Crystal & Case & Method & Height gain of the MoS after 145.3 fs [Å] & Height gain of the MoS after 181.69 fs [Å] & Height gain of the MoS after 223.14 fs [Å] \\
\hline
initially bare Mo(100), then modified (added S: 7.6 per nm²) & recoil ejection of MoS from the surface, kick along the outward normal to the group MoS as a whole with ligands that it shared with its neighbours, which has 9 Mo-Mo, 3 Mo-S and 4 S-Mo bonds to the surface and whose Mo lies 1.25 Å below the highest atom, 0.79 nm² cell at 0 K, one trajectory after a recoil of 10.25 eV & r2SCAN molecular dynamics & 3.54 & 4.03 & 4.53 \\